Crystal	Symmetry	Case	Method	Remark	Surface energy σ [J/m2]
Ti2MoC3	Pnma	(001) facet, thickness t = 9.1 Å	DFT (r2SCAN)	-	3.35
MgSc2Fe	P4/mmm	(110) facet, thickness t = 8.8 Å	DFT (PBEsol)	-	1.50
Ni2Ge3O8	C2/m	(100) facet, thickness t = 14.1 Å	MACE-MPA-0 (machine-learned potential)	-	0.78
ScHf2Zr4	R-3m	(11-20) facet, thickness t = 4.8 Å	hybrid DFT (HSE06)	doubtful: it includes the strain energy of another functional's geometry	1.74
Ag3Cu2	I4/mmm	(110) facet, thickness t = 4.0 Å	DFT-LDA	doubtful: it includes the strain energy of another functional's geometry	1.46
SrIrPdGa2	P4/nmm	(100) facet, thickness t = 6.5 Å	PET-OMat-S (machine-learned potential)	-	0.88
MgScAu2	P63/mmc	(11-20) facet, thickness t = 11.3 Å	optPBE-vdW	doubtful: it includes the strain energy of another functional's geometry	1.19
Ta2MoFe	Fm-3m	(110) surface, 8.8 Å film	DFT (r2SCAN)	-	2.97
B2 VRu	Pm-3m	(110) facet, thickness t = 4.2 Å	hybrid DFT (HSE06)	doubtful: it includes the strain energy of another functional's geometry	2.43
InAl2As3	Pmn21	(100) facet, thickness t = 12.3 Å	DFT (PBEsol)	-	0.69
Hf3Ir2CuAl3	P-62m	(10-10) facet, thickness t = 18.6 Å	DFT (r2SCAN)	-	2.35
NiBi2O6	P42/mnm	(001) facet, thickness t = 14.7 Å	SOGGA	doubtful: it includes the strain energy of another functional's geometry	1.11
CaPd4In2	P42/mnm	(100) surface, 11.7 Å film	optB88-vdW	doubtful: it includes the strain energy of another functional's geometry	1.11
cubic dizirconium carbide	Fd-3m	(001) facet, thickness t = 7.0 Å	DFT-LDA	doubtful: it includes the strain energy of another functional's geometry	2.13
SrIrIn2	Cmcm	(001) facet, thickness t = 16.1 Å	DFT-LDA	doubtful: it includes the strain energy of another functional's geometry	1.19
Sr2PdAl	R3m	(11-20) surface, 17.4 Å film	hybrid DFT (HSE06)	doubtful: it includes the strain energy of another functional's geometry	0.60